Simulation summary

Calculations on VNiRuPt [Pmmm] with r2SCAN meta-GGA yield an average V Bader charge of 1.27 e, an average Ni Bader charge of 0.01 e, an average Ru Bader charge of -0.28 e and an average Pt Bader charge of -1.00 e.
Calculations on rhombohedral PdPt2Sn4 [R-3m, #166] with r2SCAN meta-GGA yield an average Pd Bader charge of -0.52 e, an average Pt Bader charge of -1.19 e and an average Sn Bader charge of 0.73 e.
With r2SCAN meta-GGA, we obtain for tetragonal BaHfN2 [P4/nmm, #129] an average Ba Bader charge of 1.39 e, an average Hf Bader charge of 2.26 e and an average N Bader charge of -1.83 e.
Calculations on orthorhombic Mg6Pd2Sn [Immm, #71] with r2SCAN meta-GGA yield an average Mg Bader charge of 1.42 e, an average Pd Bader charge of -2.97 e and an average Sn Bader charge of -2.56 e.
Calculations on La4Ru2Cu [Cm] with r2SCAN meta-GGA yield an average La Bader charge of 1.05 e, an average Ru Bader charge of -1.58 e and an average Cu Bader charge of -1.04 e.
With r2SCAN meta-GGA, we obtain for Mg6Cu16Si7-type Ta6Ni16Ge7 an average Ta Bader charge of 1.24 e, an average Ni Bader charge of -0.42 e and an average Ge Bader charge of -0.10 e.
With r2SCAN+rVV10, we obtain for La2YTe4 [Imma] an average La Bader charge of 1.64 e, an average Y Bader charge of 1.79 e and an average Te Bader charge of -1.27 e.
Calculations on tetragonal CaYMg [P4/nmm, #129] with r2SCAN meta-GGA yield an average Ca Bader charge of 0.93 e and an average Mg Bader charge of -1.47 e.
With r2SCAN meta-GGA, we obtain for monoclinic Sr2HgNpO6 [C2/m, #12] an average Sr Bader charge of 1.64 e, an average Hg Bader charge of 1.08 e, an average Np Bader charge of 2.73 e and an average O Bader charge of -1.18 e.
Calculations on cubic BaMg3Pt [Pm-3m, #221] with r2SCAN meta-GGA yield an average Ba Bader charge of 0.98 e, an average Mg Bader charge of 1.22 e and an average Pt Bader charge of -4.65 e.
Calculations on tetragonal CaCu4Zn8 [I4/mmm, #139] with r2SCAN meta-GGA yield an average Ca Bader charge of 1.38 e, an average Cu Bader charge of -0.31 e and an average Zn Bader charge of -0.02 e.
With r2SCAN meta-GGA, we obtain for tetragonal LaY2ZrO [P4/mmm, #123] an average La Bader charge of 0.53 e, an average Y Bader charge of 1.11 e, an average Zr Bader charge of -1.23 e and an average O Bader charge of -1.53 e.
With r2SCAN meta-GGA, we obtain for rhombohedral LiRhF6 [R-3, #148] an average Li Bader charge of 0.93 e, an average Rh Bader charge of 2.31 e and an average F Bader charge of -0.54 e.
With r2SCAN+rVV10, we obtain for Cs2PdBr4 [P4/mmm] an average Cs Bader charge of 0.84 e, an average Pd Bader charge of 0.44 e and an average Br Bader charge of -0.53 e.
Calculations on Ca9O2F14 [P-3] with r2SCAN meta-GGA yield an average Ca Bader charge of 1.65 e, an average O Bader charge of -1.45 e and an average F Bader charge of -0.86 e.
With r2SCAN meta-GGA, we obtain for monoclinic Mg3Au4Zn2 [C2/m, #12] an average Mg Bader charge of 1.60 e, an average Au Bader charge of -1.30 e and an average Zn Bader charge of 0.20 e.